Calculated properties

zinc-blende GaAs (F-43m), (110) surface, 6.0 Å film; DFT (PBEsol); ionization energy: 5.03 eV; vs experiment: ionisation energy 5.5 eV (zinc blende, single crystal, (110) face, cleaved in UHV)